First-principles data

hybrid DFT (HSE06) run on bixbyite In2O3 (Ia-3), Cr on In's site, charge 0, spin 3/2, on the In site with 6 O at a mean 2.18 Å, about S6 symmetry, nucleus: In with 6 O at 2.13 to 2.24 Å, 3.81 Å from the atom with the most spin, mean of 6 alike finished: net spin within the atom's Voronoi cell = 0.001 electrons, integrated s spin density inside the atomic PAW sphere = 0.001 electrons, p-orbital spin population in the atom's PAW sphere = 0.001 electrons
a collision-limit estimate on ωB97M(2)//PBE0-D3(BJ) run on gas-phase reaction Ti(C5Me5)(NMe2)3 → Ti(C5Me5)(NMe2)2 + NMe2 (remark: not checked against measurements) finished: common logarithm of an upper bound on the high-pressure-limit rate constant in s⁻¹ at 200 °C = -10.4, common logarithm of an upper bound on the high-pressure-limit rate constant in s⁻¹ at 300 °C = -5.0, common logarithm of an upper bound on the high-pressure-limit rate constant in s⁻¹ at 400 °C = -1.3
PBEsol + Boltzmann transport run on Al2CuMg (Cmcm) (remark: the same calculation in r2SCAN missed its lab check) finished: a-axis phonon-limited resistivity at 673 K = 13.0 μΩ·cm, b-axis phonon-limited resistivity at 673 K = 20.5 μΩ·cm, ρ_c(673 K), phonon-limited = 11.7 μΩ·cm, direction-averaged phonon-limited resistivity at 673 K = 14.2 μΩ·cm
r2SCAN+rVV10//rev-vdW-DF2 run on SiBr4 adsorbed on Si-terminated TiSi(210) (axes b < c < a) (remark: the same calculation in rev-vdW-DF2 missed its lab check on binding energies) finished: Gibbs adsorption energy within the harmonic approximation at 200 °C and 10 Pa = 0.51 eV, Gibbs adsorption energy within the harmonic approximation at 300 °C and 10 Pa = 0.76 eV, Gibbs adsorption energy within the harmonic approximation at 400 °C and 10 Pa = 1.00 eV
transition-state theory on optB88-vdW//r2SCAN+rVV10 run on clean W(110), (cyclopentadienyl)tris(dimethylamido)hafnium adsorbed on a full inhibitor layer of CF3COOH (bound by CF3COOH → C2OF3* + O* + ½ H2; 3.4 per nm²), less one molecule per cell,, at a gas pressure of 10 Pa, in a 1.48 nm² simulation cell (remark: not checked against measurements; with estimated vibrations) finished: log10 of the equilibrium fractional coverage by the intact molecule at 250 °C, ignoring reactions = -4.2
ωB97M-V//ωB97X-D3(BJ) run on electron-induced ion-pair dissociation of gaseous BH₂(CO) into CO⁺ and BH₂⁻ (remark: not checked against measurements; unsure, as CCSD(T) disagrees; a ground state's spin is unsure) finished: thermodynamic energy threshold E_thr at 0 K = 16.22 eV
transition-state theory on HSE06-D3(BJ)//r2SCAN+rVV10 run on amorphous TiO2 with 4.1 OH per nm², reaction O-H* + MoO2Cl2 → O-MoO2Cl* + HCl at a full inhibitor layer of 3-hexyne (bound by hexyne + H* → C6H11*; 2.7 per nm²), less one molecule per cell,, 1.46 nm² cell, gas at 10 Pa (remark: not checked against measurements; an unconfirmed saddle; one patch of a glass that a learned potential made; the separated products may be too high; with estimated vibrations) finished: log10 of the net rate per site in s⁻¹ at 250 °C, ignoring competing reactions = 4.2, log10 of the net rate per site in s⁻¹ at 400 °C, ignoring competing reactions = 4.2, log10 of the net rate per site in s⁻¹ at 550 °C, ignoring competing reactions = 4.1
rev-vdW-DF2//PBE0-D3(BJ) run on gas-phase reaction Al(CH3CH(CH2)CH3)F2 → Al(CH3CH(CH2)CH3)F + F (remark: not checked against measurements) finished: ΔH_rxn at 298 K = 659.3 kJ mol⁻¹
r2SCAN+rVV10 run on a shorted capacitor of wurtzite Al0.67Sc0.33N (0001) between Mo(110) electrodes, 8 cation planes thick, ordered alloy with zigzag chains of the rarer cation, bcc Mo strained to fit the film, abrupt single-domain model, with 2/3 N added for each outermost cation at its top interface, at the top electrode (remark: this method missed its lab check; an electrode reconstructed; includes any change in the interface's bonding) finished: n-type SBH difference between polarization states (away from minus toward the electrode) = 0.14 eV, Δφ_Bn on switching P from pointing toward the electrode to pointing away from it, scaled to the thick-film limit = 0.14 eV, effective electrode screening length (λ_eff) = 0.006 Å
r2SCAN+rVV10 run on Ta(NtBu)(NEtMe)3 adsorbed on hydroxylated α-Al2O3(0001), with 15.3 bridging OH per nm², associative (non-dissociative) adsorption at 0.73 nm⁻² finished: substrate deformation energy E_def,sub = 0.03 eV, molecular deformation energy on adsorption = 0.12 eV, interaction energy between the deformed adsorbate and the deformed surface = -1.26 eV, nonlocal correlation contribution to the adsorption energy (dispersion) = -0.81 eV
r2SCAN+rVV10//rev-vdW-DF2 run on splitting of Mo(CH₂CHCHCH₂)₂* into co-products Mo(CH₂CHCHCH₂)* and CH₂CHCHCH₂* on the (110) face of molybdenum (remark: the same calculation in rev-vdW-DF2 missed its lab check; the barrier may be too low, as DFT didn't follow the whole path; the barrier may be far too high, as the path may not begin at the reactant's lowest pose) finished: transition-state energy relative to the adsorbed reactant = 1.12 eV
ωB97M-V/SMD//B3LYP-D4 with 12 explicit outer waters run on NH₃ binding to [Fe(NH₃)₃(H₂O)₃]³⁺ in water (giving [Fe(NH₃)₄(H₂O)₂]³⁺ + H₂O) (remark: this method missed its lab check; the method's mean absolute error on like measurements is 1.8 log units) finished: base-10 logarithm of the binding constant K at 25 °C = 2.0, ΔG° of reaction at 25 °C = -11.2 kJ mol⁻¹
DFT-PBEsol run on aluminum on the iridium sublattice at the asymmetric Σ75 boundary between (3 4̄ 0) and (2 1̄1 10) grains of CsCl-type IrAl misoriented by 52.2°, antisite coverage 1.49 atoms/nm², most stable arrangement identified (remark: not checked against measurements) finished: mean segregation energy E_seg per antisite atom referenced to a substitutional site in bulk IrAl (negative = favorable) = -2.48 eV
PBE0-D3(BJ)//ωB97X-D3(BJ) run on reaction MnCl₃(g) + e⁻ → MnCl₂(g) + Cl⁻(g) (remark: not checked against measurements) finished: thermodynamic energy threshold E_thr at 0 K = -1.78 eV
rev-vdW-DF2 run on adsorbed CH₃O on Si-terminated tetragonal WSi₂(112) finished: d(O_ads–Si_surf), shortest = 1.66 Å, d(C–H) in the adsorbate = 1.10 Å, d(C–O) in the adsorbate = 1.43 Å
r2SCAN ΔSCF on r2SCAN+rVV10 geometries run on clean RuAl(110) surface, surface Ru atom (bonded to 6 Al and 4 Ru, and to C and Si of the adsorbate; 0.3 Å above the adsorbate-free surface's top heavy atom) beside reacted SiMe3F (split into C2H6FSi (on Ru) and CH3 (on Ru)), adsorption density 1.00 nm⁻² (remark: its lab check passed, but had no case like this; its calibration, in a metal, may not carry over; other products may be lower) finished: Ru 3d5/2 binding energy (referenced to the Fermi level, calibrated to one measured line) = 279.15 eV
HSE06 on r2SCAN geometries run on melt-quenched amorphous InGaZnO₄ (quench rate 270 K/ps), O vacancy holding one H (charge 0; as H on metal; the missing O was bonded to 2 In and 2 Zn; nearest metals Zn at 1.9 Å, In at 2.0 Å, In at 2.5 Å, Zn at 2.8 Å and In at 3.5 Å) (remark: not checked against measurements; a learned potential made the glass; this form is never the stable one in HSE06) finished: standard deviation of the full EPR spectrum due to In, Ga and H hyperfine splittings = 482.4 mT, square root of the second central moment of the full EPR spectrum due to In, Ga and H hyperfine interactions without the nucleus contributing most = 31.5 mT, fractional spin participation ratio in a supercell of approximately 170 atoms = 0.033
RPBE//r2SCAN+rVV10 run on (111) SrF₂, ligand transfer F* + Si(CH3)4 → CH3* + SiF(CH3)3, which hands CH3 to a top Sr atom (originally bonded to 7 F), lateral cell area of 1.29 nm² (remark: r2SCAN+rVV10 missed its lab check on barriers) finished: E_a from the adsorbed state = 2.96 eV, transition-state energy vs. reactants at infinite separation = 3.14 eV, backward barrier from the adsorbed product state = 1.44 eV, largest cumulative energy rise from any state to a later one on the reaction and desorption pathway = 3.14 eV
hybrid DFT (HSE06) run on interstitial H in amorphous In-Ga-Zn oxide (In:Ga:Zn = 1:3:2), 168-atom sample no. 1 (remark: a learned potential made the glass; the activation energy is too high, to judge by measurements) finished: long-range E_m from the lowest-energy site in the +1 charge state = 1.40 eV
one-shot HSE06 on r2SCAN+rVV10 orbitals and geometries run on m-ZrO₂ (111) slab in vacuum (P21/c, 5 cation layers), 49 Å² surface cell, 3 H₂O added to each of the top and bottom faces (remark: not checked against measurements; sensitive to the arrangement of H; the k-mesh can miss a band edge) finished: χ (bulk CBM, two-surface average) = 2.16 eV
PBE0-D3(BJ)//ωB97X-D3(BJ) run on the product complex of the gas-phase ligand exchange GaF3 + Zn(C2H5)2 → Ga(C2H5)F2 + Zn(C2H5)F, singlet (remark: not checked against measurements) finished: relative enthalpy at 298 K (vs. separated reactants) = -213.3 kJ mol⁻¹
DD-PBE0 run on substitutional N at the O site in a-InGaZnO with In:Ga:Zn = 2:1:1, at an O site with original bond lengths of 1.83 and 1.84 Å (Ga–O) and 2.03 Å (Zn–O), E_F at the CBM, relative to ½N₂ and ½O₂ (remark: a learned potential made the glass; not checked against measurements, and a related check on crystals missed; a single hole may be bound too weakly; one site in one model) finished: E_f (q = 0) = 4.81 eV
dielectric-dependent range-separated hybrid r2SCAN run on two adjacent S vacancies across the layer in suspended single-layer 1T-ZrS₂ (remark: a shallow level, mostly set by the cell's size; depends on the cell's size; such values missed their lab check) finished: charge-state transition level (2+/+) referenced to the VBM = 1.85 eV, charge-state transition level (2+/+) under the CBM = 1.00 eV, (+2/+1) charge transition level relative to the vacuum level = -5.65 eV
r2SCAN + T-matrix and Boltzmann transport run on beta-N₄Si₃, substitutional phosphorus on the silicon site, q = -1, P relaxed into a vacancy–P_i-like complex, phonon–electron scattering omitted, n_def = 1 × 10^20 cm^-3, directional avg. (remark: this method missed its lab check on dopants that give free carriers; this method makes the pure crystal's conductivity far too high) finished: lattice thermal conductivity at 300 K with defect scattering from the mass difference only = 204 W/(m K)
rev-vdW-DF2//r2SCAN+rVV10 run on hydroxylated m-HfO₂(1̄11), OH_t = 2.3 nm⁻² and OH_br = 2.3 nm⁻² (t = terminal, br = bridging), reaction O-H* + SiMe3(NC4H8) → O-SiMe3* + pyrrolidine (first ligand exchange), 1.31 nm² slab cell (remark: not checked against measurements) finished: pre-reaction adsorption energy, negative when bound = -1.07 eV, E_rxn (separated products vs. separated reactants) = -0.85 eV, energy of the adsorbed products relative to the separated reactants, before desorption = -1.29 eV, desorption energy of the gas-phase product = 0.43 eV
RPBE//rev-vdW-DF2 run on CH₃C(CH)NC adsorbate on the Co/Si-terminated CoSi(100) facet (remark: the same calculation in rev-vdW-DF2 missed its lab check) finished: E_form (ref. CH₄(g), NH₃(g), H₂(g)) = 6.18 eV
DFT (r2SCAN) run on OZn (P6₃mc, #186), wurtzite phase, under uniaxial tensile stress in the [21̄1̄0] direction (remark: this method missed its lab check) finished: ideal strength in tension (first peak of the true stress vs. strain curve) = 15.9 GPa, ideal strength normalized by Young's modulus = 0.133
DFT (r2SCAN) run on amorphous In-Zn oxide (In:Zn = 1:3), O atom (bonded to 2 In and 2 Zn; 2.96 Å from the defect) at interstitial H (charge -1; as H on metal; nearest metals Zn at 1.6 Å, Zn at 1.9 Å, In at 2.9 Å, Zn at 3.0 Å and Zn at 3.0 Å) (remark: such values missed their lab check; a learned potential made the glass; usually not the lowest form at this charge) finished: NQCC C_Q for ¹⁷O = -1.96 MHz, asymmetry parameter of the nuclear quadrupole interaction = 0.30
PBE0-D3(BJ)//ωB97X-D3(BJ) run on the gas-phase dissociative electron attachment e⁻ + SiFClI2 → SiFI2 + Cl⁻ (remark: not checked against measurements) finished: thermodynamic energy threshold E_thr at 0 K = 0.90 eV
DFT (r2SCAN) run on Al on Zn's site with added H near the interface of amorphous HfO2 on amorphous InGaZn4O7, 0.1 Å into the amorphous InGaZn4O7 from interface 1 (remark: one site in one model; not checked against measurements) finished: ΔE_pass relative to H₂ molecules, E_F at mid-gap of a-InGaZn₄O₇ (negative = exothermic) = -1.44 eV
hybrid DFT (HSE06) run on 2H-MoS2 (P63/mmc), Ca on Mo's site (remark: this charge state isn't settled) finished: shortest Ca–S bond length, q = -4 = 2.57 Å, off-center displacement of Ca (charge state -4) = 0.02 Å
transition-state theory on r2SCAN+rVV10 run on porous OSG (SiCOH) with CH3/Si = 2/3 (Si₂₇C₁₈O₄₅H₅₄ cell), reaction Si-O + H2O → Si-OH + H-O of one molecule with one Si-O bond, single site chosen for low product energy, bond length: 1.63 Å, attacked Si coordination: 3 O + 1 C, leaving O coordination: 2 Si, bond angle at that O: 160° (remark: not checked against measurements; the glass is a bond-switching model; rough, as the saddle's unstable mode wasn't resolved; no tunnelling or back reaction) finished: log₁₀(k_0/s⁻¹) at 25 °C, with the zero-point term absorbed into the prefactor k_0 = 11.9, log₁₀ k (k in s⁻¹, from the reactant complex, 400 °C) = -1.2, log10 of the reaction rate per bond in s⁻¹ at 400 °C, in equilibrium with the gas at 1 bar = -5.9, log₁₀(k_0/s⁻¹) at 400 °C, with the zero-point term absorbed into the prefactor k_0 = 11.4, log₁₀ k (k in s⁻¹, from the reactant complex, 900 °C) = 4.0, log10 of the reaction rate per bond in s⁻¹ at 900 °C, in equilibrium with the gas at 1 bar = -1.1